Computed values

SrAlSiH [P-3m1] | HSE06+D3 | net magnetic moment μ: 0.00 μB/atom
intermetallic Pa3Tc3Ga8 [Immm] | r2SCAN | transport spin polarization (negative if minority spins dominate): -16 % | smallest unscreened plasma frequency for any polarisation direction: 2.08 eV | highest Drude plasma frequency along any direction: 2.67 eV | ρλ figure of merit: 27.9 10⁻¹⁶ Ω m² | ρλ along the best axis: 21.0 10⁻¹⁶ Ω m² | resistivity times electron mean free path along the axis where the product is largest: 34.3 10⁻¹⁶ Ω m²
K3VO4 [Pmn21] | r2SCAN (remark: or more) | maximum eigenvalue of the hole effective-mass tensor: 50 m_0
strontium magnesium indium nitride SrMg2In2N4 [Cm] | r2SCAN | mean atomic volume: 15.0 Å³/atom
scandium rhodium hydride ScRh3H4 [P-43m] | r2SCAN | theoretical density: 8.02 g/cm³ | E_hull (compound itself excluded from the hull): -64 meV/atom | cohesive energy Ec: 4.17 eV/atom | DOS at EF: 0.04 per eV per atom
niobium zinc telluride Nb6ZnTe [Pm-3] | r2SCAN | formation enthalpy: -0.13 eV/atom
cesium strontium arsenide CsSrAs [Pnma] | r²SCAN+rVV10 | theoretical density: 4.44 g/cm³ | E_hull (compound itself excluded from the hull): 10 meV/atom | cohesive energy Ec: 2.94 eV/atom
BaB5C [P4mm] | phonons alone in r²SCAN, at 300 K | electron λ_mfp (300 K, r2SCAN): 27.7 nm
intermetallic PtPb4 [P4/nbm] | r²SCAN+rVV10 | theoretical density: 12.63 g/cm³ | E_hull (compound itself excluded from the hull): -35 meV/atom | cohesive energy Ec: 3.86 eV/atom | DOS at EF: 0.46 per eV per atom
Na2CO3 [C2/m] | HSE06 | computed Eg^dir: 5.84 eV | theoretical density: 2.54 g/cm³ | E_hull (compound itself excluded from the hull): -228 meV/atom [experiment: density = 2.532 g/cm³ (monoclinic)]
nickel hydride NiH [Fm-3m] | r2SCAN | formation enthalpy: -0.01 eV/atom [experiment: formation enthalpy = -4.4 kJ/mol, or -0.0228 eV/atom]
Mg5TaO3N3 [C2/m] | r²SCAN+rVV10 | mean atomic volume: 9.8 Å³/atom
PdSe2 [Pa-3] | linear response in PBEsol | electron-phonon coupling constant λ: 0.95
K2S2O5 [P21/m] | r2SCAN | theoretical density: 2.34 g/cm³ | E_hull (compound itself excluded from the hull): 104 meV/atom | cohesive energy Ec: 4.12 eV/atom [experiment: density = 2.34 g/cm³ (K0_1 type)]
Ra2P2S6 [P-1] | r²SCAN+rVV10 | mean atomic volume: 26.0 Å³/atom
intermetallic Pt3Pb7 [Im-3m] | r2SCAN | mean atomic volume: 25.5 Å³/atom
ordered Cd0.25Zn0.75S [P-43m] | r2SCAN | formation enthalpy: -0.92 eV/atom
Hf2SnB2 [P-6m2] | phonons alone in r²SCAN, at 300 K | electron λ_mfp (300 K, r2SCAN): 21.5 nm
vanadium iron antimonide VFeSb [F-43m] | PBEsol | net magnetic moment μ: 0.00 μB/atom
Ti(SeO3)(SeO4) [P3] | r²SCAN+rVV10 | mean atomic volume: 14.3 Å³/atom
NaAcGeSe4 [P21] | r2SCAN | theoretical density: 4.88 g/cm³ | cohesive energy Ec: 3.98 eV/atom
AgC2O2 [C2/m] | r²SCAN+rVV10 (remark: without LO-TO splitting) | ω_max(Γ): 1804 cm-1
CaBePH [P4/nmm] | HSE06 | formation enthalpy: -0.78 eV/atom
Ca2SnAsBr5 [P3m1] | HSE06 | computed Eg^dir: 1.95 eV
Zn2I3Cl [C2] | r²SCAN, static, by perturbation theory | static powder d_eff: 7.11 pm/V | maximum co-polarised NLO coefficient d in the static limit: 11.56 pm/V
LaPdO2F [Pnma] | r2SCAN | formation enthalpy: -2.48 eV/atom
potassium rhodium arsenide KRh2As2 [I4/mmm] | phonons alone in r²SCAN, at 300 K | electron λ_mfp (300 K, r2SCAN): 11.1 nm
LiAlAs2O7 [C2] | HSE06 | computed Eg^dir: 5.70 eV
barium copper scandium oxide Ba2CuScO4 [P4/mmm] | r2SCAN | net magnetic moment μ: 0.00 μB/atom
titanium aluminum oxide Ti3AlO [Pm-3m] | r2SCAN | formation enthalpy: -1.30 eV/atom
RhSbTe [P213] | r2SCAN | theoretical density: 8.73 g/cm³ | E_hull (compound itself excluded from the hull): -59 meV/atom | cohesive energy Ec: 3.97 eV/atom [experiment: RhSbTe (pyrite type): density = 8.96 g/cm³ (298 K, X-ray density)]
defect chalcopyrite HgGa2Se4 | DD-r²SCANH with spin-orbit coupling | computed band gap: 1.98 eV [experiment: band gap = 1.95 eV (300 K, unpolarized, optical absorption)]